Simulation summary

1. KZn4As3 in R-3m: HSE computed bandgap energy 0.69 eV